Simulation summary

With r2SCAN+rVV10, we obtain for rhombohedral Al2O3(0001) covered by fcc Pd(111) (remark: this method failed a lab check: work of separation) an interface separation energy of 1.62 J/m2.

With r2SCAN+rVV10, we obtain for Tl(0001) in contact with Ta-terminated TaB2(0001) (aluminium diboride structure) a work of interfacial separation per unit area of 2.26 J/m2, an effective work of adhesion min(W_sep, 2γ_metal) of 0.94 J/m2, a contact angle θ of 0 deg and an interfacial distance of 2.53 Å.

With r2SCAN+rVV10, we obtain for tetragonal CuAlSe2(110) covered by cubic TaN(100) (remark: this method failed a lab check: work of separation) an interface separation energy of 1.15 J/m2.

Calculations on orthorhombic GdAlO3(110) covered by hexagonal K3Sb(0001) with r2SCAN+rVV10 yield an interface separation energy of 0.84 J/m2, a minimum atom–atom distance between film and substrate of 2.51 Å and an interface dipole (ID) of -0.81 eV.

With r2SCAN+rVV10, we obtain for β-Mg2V2O7(001) covered by cubic GaP(110) an interface separation energy of 0.63 J/m2, a minimum atom–atom distance between film and substrate of 2.02 Å and an interface dipole (ID) of 1.00 eV.

Calculations on P4/nmm ZrSiSe(001) on I-42d CdSnAs2(110) with r2SCAN+rVV10 (remark: this method failed a lab check: work of separation) yield an interface separation energy of 0.27 J/m2.

With r2SCAN+rVV10, we obtain for trigonal BaMg2Bi2(0001) covered by tetragonal Ba2ZrO4(001) an interface separation energy of 1.10 J/m2, a minimum atom–atom distance between film and substrate of 1.97 Å and an interface dipole (ID) of -3.07 eV.

Calculations on trigonal CaMg2Sb2(0001) covered by cubic SrTiO3(100) with r2SCAN+rVV10 yield an interface separation energy of 1.32 J/m2, a minimum atom–atom distance between film and substrate of 2.04 Å and an interface dipole (ID) of -0.08 eV.